Simulation summary

Within vdW-DF-cx, a slab cut parallel to the (0001) plane of CuAu3 (thickness ≈ 12 Å, indexed as {0001} in the underlying hexagonal cell, Zn substituted for the outermost Au) is found to have a work function Φ of 4.36 eV.